{"compound": "Al₄Pr₃LaO₁₂", "space_group": "#155", "system": "(10-11)-oriented surface", "method": "r2SCAN", "surface energy per unit area [J m-2]": 1.67}
{"compound": "Ni₇Ge₄", "space_group": "#44", "method": "r2SCAN", "crystallographic density Dx [g/cm3]": 8.80, "energy above the convex hull of competing phases [meV atom⁻¹]": 26, "energy of cohesion [eV/atom]": 4.60, "density of states at the Fermi energy [per eV per atom]": 0.52}
{"compound": "Pd₄Rh₂Nd₂B", "space_group": "#123", "system": "(111)-oriented surface", "method": "r2SCAN", "surface energy per unit area [J m-2]": 1.73}
{"compound": "NaLuO2", "space_group": "R-3m", "system": "gap: own, wavelength: 589, thickness: 500", "method": "r2SCAN with independent particles and r2SCANh's gap, at long wavelengths", "independent-particle refractive index in the long-wavelength limit": 1.84, "static birefringence Δn (IPA)": 0.091}
{"compound": "Th₂Sb₃Se", "space_group": "#99", "method": "r2SCAN", "V/N [Å3/atom]": 28.6}
{"compound": "ZnAl2S4", "space_group": "Fd-3m", "lab value": "density = 3.29 g/cm³ (spinel, calculated from lattice parameter)", "method": "r2SCAN", "crystallographic density Dx [g/cm3]": 3.27, "energy above the convex hull of competing phases [meV atom⁻¹]": -27, "energy of cohesion [eV/atom]": 4.13}
{"compound": "Sr2Si5N8", "space_group": "Pmn21", "method": "r2SCAN", "high-frequency dielectric constant ε∞ (r2SCAN)": 4.27}
{"compound": "Al₆Ga₂Co", "space_group": "#189", "method": "r2SCAN", "crystallographic density Dx [g/cm3]": 4.27, "energy above the convex hull of competing phases [meV atom⁻¹]": 56, "energy of cohesion [eV/atom]": 3.67, "density of states at the Fermi energy [per eV per atom]": 0.24}
{"compound": "Hg2Mn3O8", "space_group": "C2/m", "system": "(100) surface", "method": "r2SCAN+U", "surface energy per unit area [J m-2]": 0.76}
{"compound": "Pd₅HfGe", "space_group": "#123", "method": "r2SCAN", "formation energy [eV/atom]": -0.74}
{"compound": "Al₃FeSi₂", "space_group": "#60", "system": "(010)-oriented surface, no spin", "method": "r2SCAN", "surface energy per unit area [J m-2]": 1.50}
{"compound": "Sm2(CN2)3", "space_group": "C2/m", "method": "HSE06", "largest principal value of the lattice thermal conductivity tensor at room temperature (HSE06, phonon BTE) [W/(m·K)]": 10.80}